{"compound": "TiN(100) (clean surface)", "system": "reaction MoCl5 → MoCl4* + Cl* at a full inhibitor layer of iodoethane (bound by EtI → C2H5* + I*; 1.7 per nm²), 1.78 nm² surface unit cell", "method": "r²SCAN+rVV10", "remark": "its electronic state is in doubt; the inhibitors move aside, over an unknown barrier", "Bader atomic charge of the Ti atom taking part in the reaction, at the transition state [e]": 1.80, "Bader atomic charge of the Mo atom taking part in the reaction, at the transition state [e]": 1.43, "Bader atomic charge of the Cl atom taking part in the reaction, at the transition state [e]": -0.65}